Simulation summary

scalar-relativistic r2SCAN run on titanium–hafnium neutral-atom pair in isolation, lowest-lying state found, unrestricted orbitals finished: spin-squared expectation value ⟨S²⟩ at 0.3 Å = 0.00, spin-squared expectation value ⟨S²⟩ at 0.35 Å = 0.00, spin-squared expectation value ⟨S²⟩ at 0.4 Å = 0.00, spin-squared expectation value ⟨S²⟩ at 0.45 Å = 0.00, spin-squared expectation value ⟨S²⟩ at 0.5 Å = 0.00, spin-squared expectation value ⟨S²⟩ at 0.6 Å = 0.00
scalar-relativistic r2SCAN run on an isolated pair of neutral S and Hg atoms, lowest electronic state found, spin-unrestricted finished: spin-squared expectation value ⟨S²⟩ at 1.3 Å = 0.00, spin-squared expectation value ⟨S²⟩ at 1.4 Å = 0.00, spin-squared expectation value ⟨S²⟩ at 1.5 Å = 0.00, spin-squared expectation value ⟨S²⟩ at 1.6 Å = 0.00, spin-squared expectation value ⟨S²⟩ at 1.8 Å = 0.00, spin-squared expectation value ⟨S²⟩ at 2 Å = 0.00
scalar-relativistic r2SCAN run on phosphorus–antimony neutral-atom pair in isolation, lowest-lying state found, unrestricted orbitals finished: spin-squared expectation value ⟨S²⟩ at 1.3 Å = 0.00, spin-squared expectation value ⟨S²⟩ at 1.4 Å = 0.00, spin-squared expectation value ⟨S²⟩ at 1.5 Å = 0.00, spin-squared expectation value ⟨S²⟩ at 1.6 Å = 0.00, spin-squared expectation value ⟨S²⟩ at 1.8 Å = 0.00, spin-squared expectation value ⟨S²⟩ at 2 Å = 0.00
scalar-relativistic r2SCAN run on oxygen–vanadium neutral-atom pair in isolation, lowest-lying state found, unrestricted orbitals finished: spin-squared expectation value ⟨S²⟩ at 0.4 Å = 0.75, spin-squared expectation value ⟨S²⟩ at 0.45 Å = 0.75, spin-squared expectation value ⟨S²⟩ at 0.5 Å = 0.75, spin-squared expectation value ⟨S²⟩ at 0.6 Å = 3.75, spin-squared expectation value ⟨S²⟩ at 0.7 Å = 3.75, spin-squared expectation value ⟨S²⟩ at 0.8 Å = 3.75
scalar-relativistic r2SCAN run on indium–barium neutral-atom pair in isolation, lowest-lying state found, unrestricted orbitals finished: spin-squared expectation value ⟨S²⟩ at 2.4 Å = 3.76, spin-squared expectation value ⟨S²⟩ at 2.6 Å = 3.76, spin-squared expectation value ⟨S²⟩ at 2.8 Å = 3.76
scalar-relativistic r2SCAN run on iodine–osmium neutral-atom pair in isolation, lowest-lying state found, unrestricted orbitals finished: spin-squared expectation value ⟨S²⟩ at 1.5 Å = 0.76, spin-squared expectation value ⟨S²⟩ at 1.6 Å = 3.77, spin-squared expectation value ⟨S²⟩ at 1.8 Å = 3.78, spin-squared expectation value ⟨S²⟩ at 2 Å = 3.78, spin-squared expectation value ⟨S²⟩ at 2.2 Å = 3.79, spin-squared expectation value ⟨S²⟩ at 2.4 Å = 3.80
scalar-relativistic r2SCAN run on isolated He⁰–He⁰ atom pair, lowest-lying state found, unrestricted orbitals finished: spin-squared expectation value ⟨S²⟩ at 1.2 Å = 0.00, spin-squared expectation value ⟨S²⟩ at 1.3 Å = 0.00, spin-squared expectation value ⟨S²⟩ at 1.4 Å = 0.00, spin-squared expectation value ⟨S²⟩ at 1.5 Å = 0.00, spin-squared expectation value ⟨S²⟩ at 1.6 Å = 0.00, spin-squared expectation value ⟨S²⟩ at 1.8 Å = 0.00
scalar-relativistic r2SCAN run on an isolated pair of neutral B and Ar atoms, lowest electronic state found, spin-unrestricted finished: spin-squared expectation value ⟨S²⟩ at 1.3 Å = 0.76, spin-squared expectation value ⟨S²⟩ at 1.4 Å = 0.76, spin-squared expectation value ⟨S²⟩ at 1.5 Å = 0.76, spin-squared expectation value ⟨S²⟩ at 1.6 Å = 0.76, spin-squared expectation value ⟨S²⟩ at 1.8 Å = 0.76, spin-squared expectation value ⟨S²⟩ at 2 Å = 0.76
scalar-relativistic r2SCAN run on ruthenium–rhenium neutral-atom pair in isolation, lowest-lying state found, unrestricted orbitals finished: spin-squared expectation value ⟨S²⟩ at 0.35 Å = 1.75, spin-squared expectation value ⟨S²⟩ at 0.4 Å = 3.76, spin-squared expectation value ⟨S²⟩ at 0.45 Å = 8.76, spin-squared expectation value ⟨S²⟩ at 0.5 Å = 8.75, spin-squared expectation value ⟨S²⟩ at 0.6 Å = 8.75, spin-squared expectation value ⟨S²⟩ at 0.7 Å = 8.75
scalar-relativistic r2SCAN run on scandium–lead neutral-atom pair in isolation, lowest-lying state found, unrestricted orbitals finished: spin-squared expectation value ⟨S²⟩ at 0.7 Å = 3.77, spin-squared expectation value ⟨S²⟩ at 0.8 Å = 3.76, spin-squared expectation value ⟨S²⟩ at 0.9 Å = 3.76, spin-squared expectation value ⟨S²⟩ at 1 Å = 3.76, spin-squared expectation value ⟨S²⟩ at 1.1 Å = 3.76, spin-squared expectation value ⟨S²⟩ at 1.2 Å = 0.75
scalar-relativistic r2SCAN run on hydrogen–cadmium neutral-atom pair in isolation, lowest-lying state found, unrestricted orbitals finished: spin-squared expectation value ⟨S²⟩ at 0.05 Å = 0.76, spin-squared expectation value ⟨S²⟩ at 0.07 Å = 0.76, spin-squared expectation value ⟨S²⟩ at 0.1 Å = 0.76, spin-squared expectation value ⟨S²⟩ at 0.125 Å = 0.76, spin-squared expectation value ⟨S²⟩ at 0.15 Å = 0.76, spin-squared expectation value ⟨S²⟩ at 0.2 Å = 0.76
scalar-relativistic r2SCAN run on yttrium–lead neutral-atom pair in isolation, lowest-lying state found, unrestricted orbitals finished: spin-squared expectation value ⟨S²⟩ at 1.4 Å = 0.75, spin-squared expectation value ⟨S²⟩ at 1.5 Å = 0.75, spin-squared expectation value ⟨S²⟩ at 1.6 Å = 0.75, spin-squared expectation value ⟨S²⟩ at 1.8 Å = 0.76, spin-squared expectation value ⟨S²⟩ at 2 Å = 0.77, spin-squared expectation value ⟨S²⟩ at 2.2 Å = 0.79
scalar-relativistic r2SCAN run on krypton–iodine neutral-atom pair in isolation, lowest-lying state found, unrestricted orbitals finished: spin-squared expectation value ⟨S²⟩ at 2.2 Å = 0.75, spin-squared expectation value ⟨S²⟩ at 2.4 Å = 0.75, spin-squared expectation value ⟨S²⟩ at 2.6 Å = 0.75, spin-squared expectation value ⟨S²⟩ at 2.8 Å = 0.75, spin-squared expectation value ⟨S²⟩ at 3 Å = 0.75, spin-squared expectation value ⟨S²⟩ at 3.25 Å = 0.75
scalar-relativistic r2SCAN run on chlorine–tin neutral-atom pair in isolation, lowest-lying state found, unrestricted orbitals finished: spin-squared expectation value ⟨S²⟩ at 1.2 Å = 0.76, spin-squared expectation value ⟨S²⟩ at 1.3 Å = 0.76, spin-squared expectation value ⟨S²⟩ at 1.4 Å = 0.76, spin-squared expectation value ⟨S²⟩ at 1.5 Å = 0.76, spin-squared expectation value ⟨S²⟩ at 1.6 Å = 0.76, spin-squared expectation value ⟨S²⟩ at 1.8 Å = 0.76
scalar-relativistic r2SCAN run on strontium–ruthenium neutral-atom pair in isolation, lowest-lying state found, unrestricted orbitals finished: spin-squared expectation value ⟨S²⟩ at 0.8 Å = 0.00, spin-squared expectation value ⟨S²⟩ at 0.9 Å = 0.00, spin-squared expectation value ⟨S²⟩ at 1 Å = 0.00, spin-squared expectation value ⟨S²⟩ at 1.1 Å = 0.00, spin-squared expectation value ⟨S²⟩ at 1.2 Å = 0.00, spin-squared expectation value ⟨S²⟩ at 1.3 Å = 0.00
scalar-relativistic r2SCAN run on sulfur–potassium neutral-atom pair in isolation, lowest-lying state found, unrestricted orbitals finished: spin-squared expectation value ⟨S²⟩ at 0.45 Å = 0.75, spin-squared expectation value ⟨S²⟩ at 0.5 Å = 0.75, spin-squared expectation value ⟨S²⟩ at 0.6 Å = 0.75, spin-squared expectation value ⟨S²⟩ at 0.7 Å = 3.76, spin-squared expectation value ⟨S²⟩ at 0.8 Å = 3.87, spin-squared expectation value ⟨S²⟩ at 0.9 Å = 0.75